According to r2SCAN+rVV10, the oxygen vacancy near the interface between amorphous Al$_2$O$_3$ and SnO(001) (7.6 Å from the interface 2 plane, in SnO, coordinated to 4 Sn) (remark: one site in one model; one charge is only metastable; not converged with the cell's size; the same calculation in HSE06 missed its lab check) has a +2/+1 trap level above the SnO valence band edge of -0.44 eV.